the reaction (CH3)2NNH2* → CH3N(CH2)NH2* + H* on Mo(110) precovered with 10.7 NH per nm², 1.12 nm² cell
functional: rev-vdW-DF2
remark: this method missed its lab check on clean surfaces' barriers
Ea from the adsorbed reactant: 0.97 eV
apparent activation barrier, referenced to the gas-phase reactant: 0.34 eV